First-principles data

amorphous SiO2 with 4.1 OH per nm², reaction Ir(MeCp)(chd) → Ir(MeCp)* + chd (Ir(MeCp)(chd) = (1,3-cyclohexadiene)(methylcyclopentadienyl)iridium), 1.45 nm² cell, gas at 10 Pa by transition-state theory on optB88-vdW//r2SCAN+rVV10 (remark: r2SCAN+rVV10 missed its lab check on sticking probabilities; one patch of a glass that a learned potential made; the products lie above the transition state; the slab has a lower form; with estimated vibrations) => log10 of the surface reaction rate constant relative to the adsorbed state, k in s⁻¹, T = 250 °C -5.7
OH-terminated amorphous HfO$_2$ (6.7 OH nm⁻²), reaction O-H* + Hf(NMe2)4 → O-Hf(NMe2)3* + HNMe2 (Hf(NMe2)4 = tetrakis(dimethylamido)hafnium) at a full inhibitor layer of hexanethiol (bound by HexSH + OH* → C6H13S* + H2O; 4.2 per nm²), less one molecule per cell,, 1.19 nm² cell, gas at 10 Pa by transition-state theory on rev-vdW-DF2//r2SCAN+rVV10 (remark: not checked against measurements; from a constrained structure, not a true saddle; one patch of a glass that a learned potential made; the top may be a constrained point on the way into the layer; with estimated vibrations) => log10 of the surface reaction rate constant relative to the adsorbed state, k in s⁻¹, T = 250 °C -4.9
Ru(0001) surface covered by a quarter monolayer of oxygen on hcp sites in a (2×2) pattern, reaction Ru(EtCp)2 → C14H17Ru* + H* (by C-H scission, on the surface's metal atoms; Ru(EtCp)2 = bis(ethylcyclopentadienyl)ruthenium) at a full inhibitor layer of butanethiol (bound by BuSH → C4H9S* + ½ H2; 5.7 per nm²), less one molecule per cell,, 1.76 nm² cell, gas at 10 Pa by transition-state theory on rev-vdW-DF2//r2SCAN+rVV10 (remark: not checked against measurements; an unconfirmed saddle; the reference layer relaxed to a lower form; with estimated vibrations) => Arrhenius activation energy E$_a$ with the adsorbed state as initial state, T = 250 °C 1.75 eV, log10 of the surface reaction rate constant relative to the adsorbed state, k in s⁻¹, T = 250 °C -2.8, log10 of the fraction of impinging molecules that react at 250 °C -17.0
bare TiN(100), RuO4 adsorbed on a full inhibitor layer of 1-hexyne (bound by BuCCH → C6H9* + ½ H2; 5.6 per nm²), less one molecule per cell,, 1.78 nm² cell by transition-state theory on rev-vdW-DF2//r2SCAN+rVV10 (remark: not checked against measurements; its electronic state is in doubt; the adsorbed precursor is ionized, so this holds only at about one per cell; with estimated vibrations) => activation energy of non-dissociative desorption at 250 °C (Arrhenius) 0.72 eV, common logarithm of k$_{des}$ in s⁻¹ for the molecularly adsorbed species leaving intact at 150 °C 6.8, common logarithm of k$_{des}$ in s⁻¹ for the molecularly adsorbed species leaving intact at 250 °C 8.5, common logarithm of k$_{des}$ in s⁻¹ for the molecularly adsorbed species leaving intact at 350 °C 9.6
bare Co(0001) slab, tetrakis(dimethylamido)hafnium adsorbed on a full inhibitor layer of butanal (bound by butanal → C4H7O* + ½ H2; 6.1 per nm²), less one molecule per cell,, 1.47 nm² cell by r2SCAN+rVV10 (remark: not checked against measurements; the reference layer relaxed to a lower form) => molecular ΔE$_{ads}$ (negative for binding) -0.55 eV
amorphous Si3N4 with 4.3 NH2 and 4.3 NH per nm², carrying the product of N-H* + CoCp2 → N-Co(C5H5)* + CpH, H2 adsorbed, 1.16 nm² cell by optB88-vdW//r2SCAN+rVV10 (remark: not checked against measurements; a bond of the adsorbed molecule is much longer than in the gas; includes a rearrangement of the surface; one patch of a glass that a learned potential made; the precursor's own reaction is doubtful; the reference surface relaxed to a lower form; the slab has a lower form) => molecular ΔE$_{ads}$ (negative for binding) -0.27 eV
bare W(110) slab, reaction Mo(cht)(CO)3 → Mo(cht)(CO)2* + CO* (Mo(cht)(CO)3 = tricarbonyl(cycloheptatriene)molybdenum) at a full inhibitor layer of butanethiol (bound by BuSH → C4H9S* + ½ H2; 6.1 per nm²), 1.48 nm² cell, gas at 10 Pa by transition-state theory on r2SCAN+rVV10 (remark: not checked against measurements; from a constrained structure, not a true saddle; its electronic state is in doubt; the final products' energy is unknown; the inhibitors move aside, over an unknown barrier; with estimated vibrations) => log₁₀ of the net reaction rate per surface site (s⁻¹) at 150 °C, side reactions ignored -92.6, log₁₀ of the net reaction rate per surface site (s⁻¹) at 250 °C, side reactions ignored -75.8, log₁₀ of the net reaction rate per surface site (s⁻¹) at 350 °C, side reactions ignored -64.3
ZnO(0001) (wurtzite, hydroxylated, bridging OH 5.6/nm²), reaction Ru(tmm)(CO)3 → RuC7H6O3* (in which the surface's O-H bond parts; Ru(tmm)(CO)3 = tricarbonyl(trimethylenemethane)ruthenium) at a full inhibitor layer of (dimethylamino)trimethylsilane (bound by SiMe3(NMe2) + H* → SiC3H9* + C2H7N; 2.8 per nm²), less one molecule per cell,, 1.44 nm² cell by r2SCAN+rVV10 (remark: not checked against measurements; the polar slab has an unscreened field) => ΔE$_{TS}$ (vs. separated reactants) -0.11 eV, energy barrier with respect to the adsorbed state 0.75 eV
bare Cu(111) slab, reaction HfCp(NMe2)3 → C11H22HfN3* + H* (by C-H scission; HfCp(NMe2)3 = (cyclopentadienyl)tris(dimethylamido)hafnium) at a full inhibitor layer of thiophene (bound by thiophene → C4H3S* + ½ H2; 4.7 per nm²), 1.48 nm² cell by r2SCAN+rVV10 => d(C–H) of the reacting pair at the TS 1.77 angstrom, d(H–Cu) of the reacting pair at the TS 1.83 angstrom, d(C–Cu) of the reacting pair at the TS 3.13 angstrom
OH-terminated amorphous Ta$_2$O$_5$ (4.7 OH nm⁻²), tricarbonyl(trimethylenemethane)ruthenium adsorbed on a full inhibitor layer of butylphosphonic acid (bound by BuPO3H2 + OH* → PC4H10O3* + H2O; 4.7 per nm²), less one molecule per cell,, 1.27 nm² cell, gas at 10 Pa by transition-state theory on r2SCAN+rVV10 (remark: not checked against measurements; one patch of a glass that a learned potential made; the reference layer relaxed to a lower form; the slab has a lower form; with estimated vibrations) => log10 of the equilibrium fractional coverage by the intact molecule at 250 °C, ignoring reactions -8.0
wurtzite-type CoO(0001) surface with a bridging OH coverage of 5.7 nm⁻² (model of the native oxide of Co), dicarbonyl(cyclopentadienyl)(ethyl)ruthenium adsorbed, 1.40 nm² cell by transition-state theory on optB88-vdW//r2SCAN+rVV10 (remark: not checked against measurements; this method nearly closes the oxide's gap) => activation energy of non-dissociative desorption at 250 °C (Arrhenius) 0.70 eV, common logarithm of k$_{des}$ in s⁻¹ for the molecularly adsorbed species leaving intact at 150 °C 9.4, common logarithm of k$_{des}$ in s⁻¹ for the molecularly adsorbed species leaving intact at 250 °C 11.0, common logarithm of k$_{des}$ in s⁻¹ for the molecularly adsorbed species leaving intact at 350 °C 12.1, common logarithm of k$_{des}$ in s⁻¹ for the molecularly adsorbed species leaving intact at 450 °C 12.8
bare Mo(110) slab, reaction C9H13O3Si* + H2 → SiPh(OMe)3 + H* at a full inhibitor layer of trimethoxy(phenyl)silane (bound by SiPh(OMe)3 → SiC9H13O3* + ½ H2; 1.3 per nm²), 1.54 nm² cell by RPBE//r2SCAN+rVV10 (remark: r2SCAN+rVV10 missed its lab check on layers' densities and losses; a barrierless path may exist) => energy barrier with respect to the adsorbed state 0.30 eV, ΔE$_{TS}$ (vs. separated reactants) 0.28 eV, largest on-path barrier, referenced to a local minimum along the path 1.36 eV
OH-terminated amorphous Al$_2$O$_3$ (7.2 OH nm⁻²), reaction O-[C3H9Si]* + WOCl4 → O-WCl4(O[C3H9Si])* at a full inhibitor layer of (dimethylamino)trimethylsilane (bound by SiMe3(NMe2) + H* → SiC3H9* + C2H7N; 2.7 per nm²), 1.11 nm² cell by HSE06-D3(BJ)//r2SCAN+rVV10 (remark: not checked against measurements; one patch of a glass that a learned potential made; the slab has a lower form) => ΔE$_{TS}$ (vs. separated reactants) 0.82 eV, energy barrier with respect to the adsorbed state 1.70 eV, energy change of reaction from isolated reactants to adsorbed products -1.06 eV